DFT results

* amorphous gallium-zinc oxide (1:5 Ga:Zn), Ga atom (bonded to 4 O; to 5 O without the defect; 3.33 Å from the defect) at interstitial H (charge -1; as a hydroxyl; nearest metals Zn at 2.5 Å, Zn at 2.6 Å, Zn at 2.7 Å, Zn at 2.8 Å and Zn at 2.9 Å): r²SCAN (remark: not checked against measurements; a learned potential made the glass; metals trap two of the electrons, and in HSE06 such forms are almost never as stable as charge +1; includes a lasting rearrangement of the glass; without the cell's charged background, about 0.2 eV higher per unit of positive charge; with the core hole its sign may differ) initial-state Ga 1s binding-energy shift (relative to its element's mean in the defect-free film) 0.61 eV, initial-state Ga 1s binding-energy shift (relative to the same atom without the defect) 0.53 eV
* amorphous indium-gallium oxide (1:2 In:Ga), Ga atom (bonded to 5 O at 1.89 to 2.05 Å), undefected host, quenched structure no. 7: r2SCAN with semicore states (remark: such values missed their lab check; a learned potential made the glass) quadrupole coupling C_Q of ⁷¹Ga 12.4 MHz
* the first transition state in the aqueous cleavage of the Si-N bond of SiF3-N(SiH3)2 (a cluster model of silicon nitride) by HF2⁻, 2 further explicit waters, etchant at 1 mol/L, associative path; at this point: Si-F forms and H transfer: ωB97M-V/SMD//B3LYP-D4 Si-N Wiberg bond order (bond to the leaving group) 0.81, intrinsic atomic orbital charge on the central Si 2.04 e, intrinsic atomic orbital charge on the leaving N -1.35 e, Si-F Wiberg bond order (forming bond) 0.12
* one adsorbed bismuth atom at a step with a triangular microfacet (B type) on the (111) surface of platinum: RPBE (remark: the same calculation in r2SCAN+rVV10 missed its lab check on barriers) hopping barrier on the upper terrace 0.237 eV
* Zr-substituted wurtzite Al$_{0.75}$Sc$_{0.25}$N (cation-site fraction 6.25%) with compensating cation vacancies (cation-site fraction 2.08%), (0001)-oriented film at -1% epitaxial strain, biaxial, one Al$_{32}$Sc$_{12}$Zr$_{3}$N$_{48}$ special quasirandom structure, uniform switching through the hexagonal layered (h-BN-type) phase: GGA-PBEsol (remark: not checked against measurements) switching barrier 215.2 meV per formula unit, energy of the reversed state relative to the start, with the dopants left in place 8.7 meV per formula unit, spontaneous polarization (half the charge switched along c) 106.5 μC/cm²
* Al(C$_{2}$H$_{5}$)$_{3}$* → Al(C$_{2}$H$_{5}$)$_{2}$* + C$_{2}$H$_{5}$* step on a mixed Al/Rh-terminated RhAl(110) slab carrying 5.9 co-adsorbed Cl per nm², 1.01 nm² surface supercell: harmonic transition-state theory on RPBE//rev-vdW-DF2 (remark: the saddle has no imaginary mode on a rigid slab; the layer rearranges into a higher form than its reference, and a lower one may exist; any barrier to entering the layer is left out; may be too fast, as any rise to the separated fragments isn't counted) log10 of the reaction probability per collision from the gas (300 °C, if the layer doesn't block it) -16.3
* amorphous In-Ga-Zn oxide (In:Ga:Zn = 3:1:1), In atom (with a share of the trapped electrons; neighbours O at 2.09, 2.17, 2.26 and 2.31 Å; nearest metal In at 2.85 Å; 1.78 Å from the defect) at an O vacancy (charge 0; the missing O was bonded to 4 In; nearest metals In at 1.8 Å, In at 1.9 Å, In at 2.3 Å, In at 2.8 Å and Zn at 3.8 Å): r2SCAN ΔSCF (remark: not checked against measurements; a learned potential made the glass; the structure isn't a minimum in HSE06; includes a lasting rearrangement of the glass) core-level In 3d binding-energy shift (relative to its element's mean in the defect-free film) -0.08 eV
* cyclo[CH(O)CHCH$_{2}$CH$_{2}$CHCH](ads) + O(ads) → cyclo[CH(O)CHCHCH$_{2}$CHCH](ads) + OH(ads) on Rh(100): harmonic transition-state theory on optB88-vdW//rev-vdW-DF2 (remark: the same calculation in rev-vdW-DF2 missed its lab check on barriers; a lower minimum than the products' lies just after the saddle) log10 of the backward rate constant in s⁻¹ (300 °C, per site at unit coverages) -2.2
* TaIr intermetallic (space group Pmma): TASK (remark: not checked against measurements; the lattice has imaginary phonons at 295 K in one or more functionals) ballistic conductance per area (across the (001) plane) 0.722 ×10¹⁵ S/m², ballistic conductance per area (across the (100) plane) 0.623 ×10¹⁵ S/m², ballistic conductance per area (across the (010) plane) 0.953 ×10¹⁵ S/m², ballistic conductance per area (across the (110) plane) 0.952 ×10¹⁵ S/m², ballistic conductance per area (across the (101) plane) 0.722 ×10¹⁵ S/m², ballistic conductance per area (across the (011) plane) 0.958 ×10¹⁵ S/m²
* amorphous In-Ga-Zn-O (In:Ga:Zn = 1:4:1), O atom (of a hydroxyl; neighbours Ga at 2.03 Å (which has 5 O), In at 2.22 Å (6 O), In at 2.23 Å (5 O); H at 0.963 Å; 0.96 Å from the defect) at interstitial H (charge +1; as a hydroxyl; nearest metals Zn at 2.4 Å, Ga at 2.5 Å, Ga at 2.5 Å, In at 2.7 Å and In at 2.8 Å): r2SCAN with half a core hole (remark: such values missed their lab check; a learned potential made the glass) shift of the onset of the O K-edge absorption (relative to the same atom without the defect) 2.56 eV, shift of the centroid of the O K-edge absorption (relative to the same atom without the defect) 1.49 eV
* fluorinated monoclinic ZrO$_{2}$($\bar{1}$11) surface at a F coverage of 18.0 nm⁻², reaction Zr(OCH3)* + F* + CH3OH(g) → Zr(OCH3)2* + HF(g) at a top Zr atom (originally bonded to 6 F; already out on the surface, 6.4 Å from its lattice site), restructured surface, 1.33 nm² supercell: ωB97M-V//r2SCAN+rVV10 (remark: not checked against measurements; includes a rearrangement of the surface; the surface has many rebuilt forms, and lower ones may exist; the surface is metastable, as it has a lower form) reaction energy of the ligand's uptake -0.09 eV
* the reaction Al(dmap)* → Al* + dmap* on Al-terminated NiAl(100), dmap: 1-dimethylamino-2-propoxide: rev-vdW-DF2 (remark: this method missed its lab check; DFT didn't follow the whole path) activation barrier from the adsorbed reactant 1.00 eV